First-principles data

Q: What does r²SCAN+SOC give for tetragonal Ca1 Cu2 Sn1 [P4/mmm]?
A: The E_f is -0.03 eV/atom.